Simulation summary

amorphous InGaZnO4 (cooled at 3 K/ps), O atom (bonded to 1 Ga and 2 Zn; 2.72 Å from the defect) at an O vacancy (charge +2; the missing O was bonded to 2 Ga and 1 Zn; nearest metals Ga at 1.9 Å, Ga at 2.0 Å, Zn at 2.7 Å, Zn at 2.8 Å and Zn at 3.2 Å) / LAK on r2SCAN geometries (remark: such values missed their lab check; a learned potential made the glass) / ¹⁷O quadrupolar coupling constant C_Q: 4.98 MHz